| crystal | space group | system | functional | remark | zero phonon line (hole capture at charge +1) [eV] | relaxation energy (hole capture at charge +1) [eV] | emission width at 300 K (hole capture at charge +1) [eV] |
|---|---|---|---|---|---|---|---|
| zinc-blende GaAs | F-43m | interstitial Zn | r2SCAN with HSE06 band edges | a lower state may be missing | 0.85 | 0.12 | 0.19 |